{"formula": "monoclinic MnK3F6", "sg": "P21/c", "xc": "r²SCAN+U", "atomic volume [Å³ per atom]": 16.5}
{"formula": "rhombohedral Sr3InB3O9", "sg": "R-3", "xc": "DFT-r2SCAN", "m* of holes parallel to the (001) plane [mₑ]": 13, "hole effective mass along c [mₑ]": 16}
{"formula": "cubic GaFeRu2", "sg": "Fm-3m", "xc": "DFT-r2SCAN", "remark": "metallic, and in good metals electrons carry most of the heat", "bulk-to-shear modulus ratio": 1.98, "longitudinal sound velocity v_L [km/s]": 6.19, "shear-wave speed c_s [km/s]": 3.40, "average elastic wave velocity v_m [km/s]": 3.79, "θ_D [K]": 477, "glass limit of κ_lat [W/(m K)]": 1.3}
{"formula": "monoclinic Pu2CdO8", "sg": "C2/m", "xc": "DFT-r2SCAN", "atomic volume [Å³ per atom]": 14.9}
{"formula": "cubic Cr4FeNiS8", "sg": "F-43m", "xc": "DFT-r2SCAN", "net magnetization [T]": 0.29, "degree of spin polarisation at the Fermi energy [%]": 100}
{"formula": "monoclinic PmBaLiSe3", "sg": "P21/m", "xc": "r²SCAN+rVV10", "occupation n_5p per Ba atom": 6.0, "centroid of the occupied Ba 5p PDOS (E_VBM = 0) [eV]": -12.39, "occupation n_5d per Pm atom": 1.8, "occupation n_4p per Se atom": 5.1, "centroid of the occupied Se 4p PDOS (E_VBM = 0) [eV]": -1.50}
{"formula": "monoclinic BeMgS2", "sg": "Cm", "xc": "DFT-r2SCAN", "bulk-to-shear modulus ratio": 2.14, "longitudinal sound velocity v_L [km/s]": 7.40, "shear-wave speed c_s [km/s]": 3.97, "average elastic wave velocity v_m [km/s]": 4.43, "θ_D [K]": 502, "glass limit of κ_lat [W/(m K)]": 1.2}
{"formula": "orthorhombic In3AgPd2Y2La", "sg": "Amm2", "xc": "DFT-r2SCAN", "unscreened Drude plasma frequency ħω_p [eV]": 3.34, "lowest bare plasma energy over all polarisations [eV]": 2.45, "lowest bulk plasmon energy [eV]": 11.75, "solar absorptivity of the opaque material [%]": 43, "visible light transmittance of a 10 nm film [%]": 25, "width of the hyperbolic region [eV]": 0.00}